Computed values

[LDA] RuAl2B6 in R-3m: density of states within about 0.2 eV of the Fermi energy = 0.442 states/eV per atom
[PBE] Fe3NiC4 (iron nickel carbide) in Cm, using the Fe3NiB4 cell parameters: density of states within about 0.2 eV of the Fermi energy = 0.483 states/eV per atom
[PBE] Co-Cu-In compound CoCuIn3 in P3m1, +2% (11-20) biaxial strain: density of states within about 0.2 eV of the Fermi energy = 0.422 states/eV per atom, E(ε) − E(0) = 6.171 meV atom⁻¹, average in-plane stress (tensile positive) = 2.661 GPa
[PBE] SbSe3 in P4/mmm, +5.4% [001]/[100] shear strain: density of states within about 0.2 eV of the Fermi energy = 0.562 states/eV per atom
[PBE+D3(BJ)] MoTaS2Se2 in P-6m2, using the MoReS2Se2 cell parameters: density of states within about 0.2 eV of the Fermi energy = 0.687 states/eV per atom
[PBE] PbVS3 (lead vanadium sulfide) in P63/mmc: density of states within about 0.2 eV of the Fermi energy = 0.691 states/eV per atom, near-E_F spin polarization = 79.05 %, maximum local spin moment = 0.531 μ_B
[r2SCAN] Au-Sc-Zn compound AuScZn2 in Fm-3m, using the AuAgZn2 cell parameters: density of states within about 0.2 eV of the Fermi energy = 0.277 states/eV per atom, Fermi-surface average of v_F = 6.947 10⁵ m/s
[PBE] half-Heusler NdPdBi (remark: not the ground state): density of states within about 0.2 eV of the Fermi energy = 2.119 states/eV per atom, Fermi-surface average of v_F = 0.856 10⁵ m/s, near-E_F spin polarization = 88.33 %, maximum local spin moment = 3.059 μ_B
[r2SCAN] Nb-Au compound Nb3Au in Pm-3n: density of states within about 0.2 eV of the Fermi energy = 1.424 states/eV per atom
[PBEsol] ordered In0.75Ga0.25Sb in P3m1 (remark: doubtful): density of states within about 0.2 eV of the Fermi energy = 0.029 states/eV per atom
[PBE] CSi7 in Cm: density of states within about 0.2 eV of the Fermi energy = 0.045 states/eV per atom
[PBE] Sn2Zn3As2O2 in I4/mmm (remark: doubtful): density of states within about 0.2 eV of the Fermi energy = 0.055 states/eV per atom
[LDA] Ni-Al compound Ni3Al4 in C2/m, ε_[001] = -0.5%, uniaxial: density of states within about 0.2 eV of the Fermi energy = 0.480 states/eV per atom
[optB88-vdW] AlNbSe2Te2, atomically thin sheet: density of states within about 0.2 eV of the Fermi energy = 0.330 states/eV per atom
[LDA] Ag-Cu-In compound AgCuIn in R3m (remark: doubtful): density of states within about 0.2 eV of the Fermi energy = 0.315 states/eV per atom
[r2SCAN+rVV10] Ir-Zr compound IrZr in Pm-3m: density of states within about 0.2 eV of the Fermi energy = 0.876 states/eV per atom, Fermi-surface average of v_F = 6.138 10⁵ m/s
[LDA] anti-CdI2-type dititanium monoxide: density of states within about 0.2 eV of the Fermi energy = 0.358 states/eV per atom
[LAK] RuCoPdSi6 (ruthenium cobalt palladium silicide) in Imm2: density of states within about 0.2 eV of the Fermi energy = 0.177 states/eV per atom
[PBEsol] Ti6BSi2 in P-62m, +3% biaxial strain in the (0001) plane, other dimensions held: density of states within about 0.2 eV of the Fermi energy = 0.656 states/eV per atom
[PBE] monostrontium ruthenate (SrRuO3) in Cmcm: density of states within about 0.2 eV of the Fermi energy = 0.618 states/eV per atom
[PBEsol] ordered W0.5Mo0.5N in P-3m1: density of states within about 0.2 eV of the Fermi energy = 0.453 states/eV per atom, Fermi-surface average of v_F = 7.236 10⁵ m/s
[vdW-DF] CrTaSe4 (chromium tantalum selenide) in Cmmm: density of states within about 0.2 eV of the Fermi energy = 0.415 states/eV per atom, near-E_F spin polarization = 56.99 %, maximum local spin moment = 2.917 μ_B
[PBEsol] Li2AlGa2As (lithium aluminum gallium arsenide) in P3m1, +3% (10-10) biaxial strain, out-of-plane dimension fixed: density of states within about 0.2 eV of the Fermi energy = 0.215 states/eV per atom, average in-plane stress (tensile positive) = 3.163 GPa
[LDA] ordered Hf0.5Zr0.5Br1.5Cl1.5 in P31m, under an applied pressure of 0.5 GPa (remark: doubtful: the average over energy may be far from the value at the Fermi level itself, and can even change the other way): density of states within about 0.2 eV of the Fermi energy = 0.348 states/eV per atom
[PBE] Ag-Au-Cu-Sn compound AgAu3Cu2Sn2 in Pm, +1.5% (001) biaxial strain: density of states within about 0.2 eV of the Fermi energy = 0.318 states/eV per atom, E(ε) − E(0) = 2.174 meV atom⁻¹, average in-plane stress (tensile positive) = 1.240 GPa
[LDA] CuZnO2 in P-4m2: density of states within about 0.2 eV of the Fermi energy = 0.703 states/eV per atom, Fermi-surface average of v_F = 1.817 10⁵ m/s, near-E_F spin polarization = -32.24 %, maximum local spin moment = 0.444 μ_B
[RPBE] ZrWMo2N4 (zirconium tungsten molybdenum nitride) in P2/m, uniaxial strain ∥ [010]: +3%, transverse dimensions constant: density of states within about 0.2 eV of the Fermi energy = 0.475 states/eV per atom
[GFN1-xTB (tight binding)] titanium(IV) sulfide (TiS2) in P63/mmc: density of states within about 0.2 eV of the Fermi energy = 0.430 states/eV per atom, relative energy E_rel (reference: Fd-3m structure) = 96.34 meV atom⁻¹
[PBEsol] FeCoC2O6 in R-3, -2.4% (0001) biaxial strain: density of states within about 0.2 eV of the Fermi energy = 0.778 states/eV per atom, near-E_F spin polarization = -99.96 %, maximum local spin moment = 3.437 μ_B
[GFN1-xTB (tight binding)] niobium disulphide (NbS2), atomically thin sheet: density of states within about 0.2 eV of the Fermi energy = 1.478 states/eV per atom
[AM05] Au-Cu-Sn compound AuCuSn8 in C222: density of states within about 0.2 eV of the Fermi energy = 0.416 states/eV per atom
[r2SCAN] Ni3Sn2Sb2 in C2/m, +1% biaxial strain in the (001) plane: density of states within about 0.2 eV of the Fermi energy = 0.406 states/eV per atom, E(ε) − E(0) = 1.902 meV atom⁻¹, average in-plane stress (tensile positive) = 1.630 GPa